First-principles data

WBe12 (space group I4/mmm) (structure optimized with r2SCAN) was studied in LAK, where its Sharvin conductance per unit area through the (001) plane equals 0.380 ×10¹⁵ S/m², its Sharvin conductance per unit area through the (100) plane equals 0.264 ×10¹⁵ S/m², its Sharvin conductance per unit area through the (110) plane equals 0.278 ×10¹⁵ S/m², its Sharvin conductance per unit area through the (101) plane equals 0.354 ×10¹⁵ S/m² and its Sharvin conductance per unit area through the (111) plane equals 0.339 ×10¹⁵ S/m².
Within LAK, LaIrSi3 (space group I4mm) (structure optimized with r2SCAN) is found to have a Sharvin conductance per unit area through the (001) plane of 0.386 ×10¹⁵ S/m², a Sharvin conductance per unit area through the (100) plane of 0.373 ×10¹⁵ S/m², a Sharvin conductance per unit area through the (110) plane of 0.383 ×10¹⁵ S/m², a Sharvin conductance per unit area through the (101) plane of 0.390 ×10¹⁵ S/m² and a Sharvin conductance per unit area through the (111) plane of 0.382 ×10¹⁵ S/m².